MoCu₂O₅ [C2/m, no. 12]; harmonic phonons (r2SCAN+U, with PBEsol+U's Born charges); lowest optical phonon frequency at Γ from r2SCAN+U (negative if imaginary) 61 cm^-1; max. phonon frequency at q = 0 (r2SCAN+U, without NAC) 948 cm^-1; wavenumber of the softest cell-doubling mode from r²SCAN+U (negative when imaginary) 30 cm^-1; r2SCAN+U most negative phonon frequency (0 if no imaginary modes) 0 cm^-1; highest r2SCAN+U phonon frequency 998 cm^-1; average phonon frequency (r2SCAN+U) 358 cm^-1
copper metavanadate [P1̄, no. 2]; harmonic phonons (r2SCAN+U, with PBEsol+U's Born charges); lowest optical phonon frequency at Γ from r2SCAN+U (negative if imaginary) 106 cm^-1; max. phonon frequency at q = 0 (r2SCAN+U, without NAC) 972 cm^-1; wavenumber of the softest cell-doubling mode from r²SCAN+U (negative when imaginary) 30 cm^-1; r2SCAN+U most negative phonon frequency (0 if no imaginary modes) 0 cm^-1; average phonon frequency (r2SCAN+U) 407 cm^-1; r2SCAN+U top-to-bottom frequency ratio of the first phonon gap (1 if gapless) 1.04
Fe₉O₁₀ [P1̄, no. 2]; harmonic phonons (r2SCAN+U, with PBEsol+U's Born charges); lowest optical phonon frequency at Γ from r2SCAN+U (negative if imaginary) 119 cm^-1; average phonon frequency (r2SCAN+U) 302 cm^-1; phonon zero-point energy EZP from r2SCAN with a Hubbard U correction 56.2 meV per atom; highest r2SCAN+U phonon frequency 573 cm^-1; r2SCAN+U lattice heat capacity per unit volume at 298 K in the harmonic approximation 3.274 MJ/(m³·K)
LiCrC₂O₆ [R3̄, no. 148], element: Li; harmonic phonons (r2SCAN+U, with PBEsol+U's Born charges); lowest optical phonon frequency at Γ from r2SCAN+U (negative if imaginary) 231 cm^-1; max. phonon frequency at q = 0 (r2SCAN+U, without NAC) 1443 cm^-1; wavenumber of the softest cell-doubling mode from r²SCAN+U (negative when imaginary) 71 cm^-1; r2SCAN+U most negative phonon frequency (0 if no imaginary modes) 0 cm^-1; highest r2SCAN+U phonon frequency 1570 cm^-1; average phonon frequency (r2SCAN+U) 599 cm^-1
schafarzikite-type NiSb₂O₄; harmonic phonons (r2SCAN+U+rVV10, with PBEsol+U's Born charges); lowest optical phonon frequency at Γ from r2SCAN+U (negative if imaginary) 51 cm^-1; max. phonon frequency at q = 0 (r2SCAN+U, without NAC) 746 cm^-1; wavenumber of the softest cell-doubling mode from r²SCAN+U (negative when imaginary) 25 cm^-1; r2SCAN+U most negative phonon frequency (0 if no imaginary modes) 0 cm^-1; highest r2SCAN+U phonon frequency 746 cm^-1; average phonon frequency (r2SCAN+U) 325 cm^-1
Sr2MnHfO6 [I4/m]; harmonic phonons (r2SCAN+U, with PBEsol+U's Born charges); lowest optical phonon frequency at Γ from r2SCAN+U (negative if imaginary) 27 cm^-1; max. phonon frequency at q = 0 (r2SCAN+U, without NAC) 823 cm^-1; wavenumber of the softest cell-doubling mode from r²SCAN+U (negative when imaginary) 52 cm^-1; r2SCAN+U most negative phonon frequency (0 if no imaginary modes) 0 cm^-1; highest r2SCAN+U phonon frequency 829 cm^-1; average phonon frequency (r2SCAN+U) 326 cm^-1
V₂CuSrO₇ [Pnma, no. 62]; harmonic phonons (r2SCAN+U, with PBEsol+U's Born charges); lowest optical phonon frequency at Γ from r2SCAN+U (negative if imaginary) -28 cm^-1; max. phonon frequency at q = 0 (r2SCAN+U, without NAC) 1068 cm^-1; wavenumber of the softest cell-doubling mode from r²SCAN+U (negative when imaginary) -50 cm^-1; r2SCAN+U most negative phonon frequency (0 if no imaginary modes) -50 cm^-1; highest r2SCAN+U phonon frequency 1068 cm^-1
popovite (Cu₅O₁₀As₂), element: Cu; harmonic phonons (r2SCAN+U, with PBEsol+U's Born charges); lowest optical phonon frequency at Γ from r2SCAN+U (negative if imaginary) 77 cm^-1; max. phonon frequency at q = 0 (r2SCAN+U, without NAC) 836 cm^-1; wavenumber of the softest cell-doubling mode from r²SCAN+U (negative when imaginary) 47 cm^-1; r2SCAN+U most negative phonon frequency (0 if no imaginary modes) 0 cm^-1; highest r2SCAN+U phonon frequency 881 cm^-1; average phonon frequency (r2SCAN+U) 369 cm^-1